Calculated properties

Si(110), with one H on each top Si atom, surface Si atom (bonded to 2 H and 2 Si; 0.2 Å above the adsorbate-free surface's top heavy atom) beside reacted ClF3 (split into Cl (on Si) and 3 × F (on Si)), coverage 0.80 per nm² / r2SCAN ΔSCF on r2SCAN+rVV10 geometries (remark: other products may be lower) / Si 2p3/2 core-level binding energy (CLBE, from the surface's pre-adsorption vacuum level, aligned to one measured peak) 104.13 eV / Si 2p3/2 binding energy shift relative to the substrate peak 0.24 eV / initial-state term of ΔE$_B$(Si 2p3/2) relative to the substrate line -0.30 eV / screening component of the substrate-referenced silicon 2p3/2 binding-energy shift 0.54 eV